Computed values

[harmonic transition-state theory on rev-vdW-DF2] reaction Ru(cymene)(tmm)* → Ru(tmm)* + cymene* on Ru(0001) precovered with 10.1 H per nm², 1.59 nm² cell, cymene: p-cymene, tmm: trimethylenemethane (remark: this method missed its lab check on clean surfaces' barriers; the search may have missed a lower arrangement of the layer; DFT didn't follow the whole path; may be too fast, as any rise to the separated fragments isn't counted): log10 of the forward rate constant in s⁻¹ at 200 °C = 2.8, log10 of the forward rate constant in s⁻¹ at 300 °C = 4.6, log10 of the forward rate constant in s⁻¹ at 400 °C = 5.9
[harmonic transition-state theory on r²SCAN+rVV10//rev-vdW-DF2] c-[C(C)CHCHCHCH]* → CHCHCHCHCC* on Rh(100) (remark: the same calculation in rev-vdW-DF2 missed its lab check on barriers): log10 of the forward rate constant in s⁻¹ at 200 °C = 4.9, log10 of the forward rate constant in s⁻¹ at 300 °C = 6.3, log10 of the forward rate constant in s⁻¹ at 400 °C = 7.4, log10 k_r (s⁻¹) for the reverse reaction at 300 °C = 6.6
[harmonic transition-state theory on RPBE//rev-vdW-DF2] the reaction Ir(EtCp)(cod)* → Ir(cyclo[C(CH2CH2)CHCHCHCH])(cod)* + H* on Ir(100), cod: 1,5-cyclooctadiene (remark: the reactant is unbound in this method, so this means little): log10 of the forward rate constant in s⁻¹ at 200 °C = 5.3, log10 of the forward rate constant in s⁻¹ at 300 °C = 6.6, log10 of the forward rate constant in s⁻¹ at 400 °C = 7.5
[harmonic transition-state theory on rev-vdW-DF2] reaction MoH2Cp2* → MoH2(Cp)* + (Cp)* on Mo(111) (remark: this method missed its lab check on barriers; an adsorbate's ring lies on the surface, and has nearly left its metal; the barrier may be far too high, as the path may not begin at the reactant's lowest pose; it probably has a faster way to split; no saddle, as the path falls straight to the products): log10 of the forward rate constant in s⁻¹ at 200 °C = -1.0, log10 of the forward rate constant in s⁻¹ at 300 °C = 1.6, log10 of the forward rate constant in s⁻¹ at 400 °C = 3.4
[harmonic transition-state theory on rev-vdW-DF2] the reaction CH3NCCH* → CH2NCCH* + H* on Al/Cu-terminated θ-CuAl2(101) (remark: this method missed its lab check on barriers): log10 of the forward rate constant in s⁻¹ at 200 °C = 1.9, log10 of the forward rate constant in s⁻¹ at 300 °C = 3.9, log10 of the forward rate constant in s⁻¹ at 400 °C = 5.2, log10 of the reverse rate constant in s⁻¹ at 300 °C, per site at unit coverages = 8.1
[harmonic transition-state theory on optB88-vdW//rev-vdW-DF2] Al(CH3)2(Cp)(ads) → Al(CH3)2(ads) + Cp(ads) on RuAl(110) with Al/Ru termination (remark: the same calculation in rev-vdW-DF2 missed its lab check on barriers; an adsorbate's ring lies on the surface, and has nearly left its metal; further bonds break past the saddle): log10 of the forward rate constant in s⁻¹ at 200 °C = 9.6, log10 of the forward rate constant in s⁻¹ at 300 °C = 10.4, log10 of the forward rate constant in s⁻¹ at 400 °C = 11.0
[harmonic transition-state theory on r²SCAN+rVV10//rev-vdW-DF2] the reaction C2H4* → 2 CH2* on Al-terminated NiAl(100) (remark: the same calculation in rev-vdW-DF2 missed its lab check on barriers): log10 of the forward rate constant in s⁻¹ at 200 °C = -3.7, log10 of the forward rate constant in s⁻¹ at 300 °C = -0.7, log10 of the forward rate constant in s⁻¹ at 400 °C = 1.4, log10 of the reverse rate constant in s⁻¹ at 300 °C, per site at unit coverages = -4.8, log₁₀ of the surface reaction probability per collision from the gas phase at 300 °C = -0.7
[harmonic transition-state theory on RPBE//rev-vdW-DF2] reaction Ni(iPr-dad)2* → Ni(CH3CH(CH3)NCHCHNC(CH3)CH3)(iPr-dad)* + H* on Ni/Si-terminated NiSi(111) precovered with 2.6 Si per nm², 1.54 nm² cell, iPr-dad: 1,4-diisopropyl-1,4-diazabutadiene (remark: DFT didn't follow the whole path; may be too fast, as any rise to the separated fragments isn't counted; the reactant is unbound in this method, so this means little): log10 of the forward rate constant in s⁻¹ at 200 °C = 6.5, log10 of the forward rate constant in s⁻¹ at 300 °C = 7.7, log10 of the forward rate constant in s⁻¹ at 400 °C = 8.5
[harmonic transition-state theory on r²SCAN+rVV10//rev-vdW-DF2] the reaction NH* + O* → OH* + N* on Hf/N-terminated HfN(100) (remark: the same calculation in rev-vdW-DF2 missed its lab check on barriers): log10 of the site-normalized forward rate constant in s⁻¹ at unit coverages, 200 °C = 2.6, log10 of the site-normalized forward rate constant in s⁻¹ at unit coverages, 300 °C = 4.2, log10 of the site-normalized forward rate constant in s⁻¹ at unit coverages, 400 °C = 5.3, log10 of the reverse rate constant in s⁻¹ at 300 °C, per site at unit coverages = 11.0
[harmonic transition-state theory on optB88-vdW//rev-vdW-DF2] HI(ads) + O(ads) → OH(ads) + I(ads) on Al-terminated Ni2Al3(10-11) (remark: the same calculation in rev-vdW-DF2 missed its lab check on barriers): log10 of the site-normalized forward rate constant in s⁻¹ at unit coverages, 200 °C = 10.4, log10 of the site-normalized forward rate constant in s⁻¹ at unit coverages, 300 °C = 10.7, log10 of the site-normalized forward rate constant in s⁻¹ at unit coverages, 400 °C = 10.9, log10 of the reverse rate constant in s⁻¹ at 300 °C, per site at unit coverages = -0.2